{"formula": "Pd6LiAs", "sg": "I4/mmm, No. 139", "xc": "r2SCAN", "total magnetic moment per atom [Bohr magnetons per atom]": 0.00}
{"formula": "Mo3VB4", "sg": "Amm2, No. 38", "xc": "r2SCAN", "total magnetic moment per atom [Bohr magnetons per atom]": 0.00}
{"formula": "Ti32Ge8Si24B", "sg": "Cm, No. 8", "case": "spin-unpolarized", "xc": "r2SCAN", "volume per atom [A^3/atom]": 14.9}
{"formula": "Ga4Y2La (001)", "sg": "Immm, No. 71", "xc": "r2SCAN", "WF [eV]": 2.86}
{"formula": "chalcopyrite GaCuSe2", "xc": "r2SCAN", "calculated density [g/cm^3]": 5.53, "energy relative to competing phases [meV per atom]": -42, "cohesive energy [eV atom⁻¹]": 3.52, "measured": "density = 5.56 g/cm³ (chalcopyrite), cohesive energy = 3.456 eV per atom (heat of atomization)"}
{"formula": "YPtAs", "sg": "P63/mmc", "case": "(11-28) surface", "xc": "r2SCAN", "surface energy [J m-2]": 1.11}
{"formula": "AlSiCN", "sg": "P3m1, No. 156", "xc": "r²SCAN+rVV10", "bulk elastic modulus [GPa]": 219}
{"formula": "As2TeSe2", "sg": "C2/m, No. 12", "xc": "an optimally tuned hybrid (PBE-based)", "tuned SR EXX fraction [%]": 19.5, "Wannier spread Ω of the orbital used for tuning [Å²]": 4.27}
{"formula": "Ni4La3P4O2", "sg": "I4/mmm, No. 139", "case": "interstitial Cl atom (Cl_i)", "xc": "r2SCAN", "relaxation volume Ω_rel of an interstitial chlorine atom [Å3]": 24.0, "change in total magnetization of the cell upon insertion of one Cl atom [μ_B]": 0.00}
{"formula": "HgAg2GeTe3S", "sg": "Cm, No. 8", "case": "Ni on the Ag site (Ni_Ag)", "xc": "the study of a defect (r²SCAN+rVV10, along one configuration coordinate)", "FWHM of the defect emission band at 300 K [eV]": 0.20, "Huang–Rhys parameter S of the defect center": 7.7}
{"formula": "Ir2BaO6", "sg": "P-31m, No. 162", "xc": "HSE06", "calculated min. direct gap [eV]": 1.38, "calculated density [g/cm^3]": 7.56, "energy relative to competing phases [meV per atom]": -4}
{"formula": "ZnIrSr2", "sg": "Amm2, No. 38", "xc": "r²SCAN+rVV10", "total magnetic moment per atom [Bohr magnetons per atom]": 0.00}